DFT (r2SCAN) run on ZrAuGa (#187) finished: gold electric field gradient (V_zz) = 6.99 ×10²¹ V/m², Au quadrupolar asymmetry parameter η_Q = 0.00, absolute value of the nuclear quadrupole coupling constant of gold = 92.4 MHz, highest nuclear quadrupole resonance frequency of gold = 46.2 MHz
DFT (r2SCAN) run on Ti4AuGeN2 (#187) finished: gold electric field gradient (V_zz) = -32.4 ×10²¹ V/m², Au quadrupolar asymmetry parameter η_Q = 0.00, absolute value of the nuclear quadrupole coupling constant of gold = 428 MHz, highest nuclear quadrupole resonance frequency of gold = 214 MHz
DFT (r2SCAN) run on La6PtAu5 (#71) finished: platinum electric field gradient (V_zz) = 3.52 ×10²¹ V/m², Pt quadrupolar asymmetry parameter η_Q = 0.61
DFT (r2SCAN) run on SrLa2Au6 (#191) finished: lanthanum electric field gradient (V_zz) = 1.06 ×10²¹ V/m²
DFT (r2SCAN) run on IrCu4Zn3 (#71) finished: iridium electric field gradient (V_zz) = 9.29 ×10²¹ V/m², Ir quadrupolar asymmetry parameter η_Q = 0.46, absolute value of the nuclear quadrupole coupling constant of iridium = 183 MHz, highest nuclear quadrupole resonance frequency of iridium = 94.9 MHz
DFT (r2SCAN) run on Pt4AuZn5 (#123) finished: gold electric field gradient (V_zz) = 10.9 ×10²¹ V/m², Au quadrupolar asymmetry parameter η_Q = 0.00, absolute value of the nuclear quadrupole coupling constant of gold = 144 MHz, highest nuclear quadrupole resonance frequency of gold = 72.0 MHz
DFT (r2SCAN) run on CaPt2Si2 (#139) finished: platinum electric field gradient (V_zz) = -3.70 ×10²¹ V/m², Pt quadrupolar asymmetry parameter η_Q = 0.00
DFT (r2SCAN) run on CaCu2Au4 (I4/mmm) finished: gold electric field gradient (V_zz) = 19.4 ×10²¹ V/m², Au quadrupolar asymmetry parameter η_Q = 0.24, absolute value of the nuclear quadrupole coupling constant of gold = 257 MHz, highest nuclear quadrupole resonance frequency of gold = 130 MHz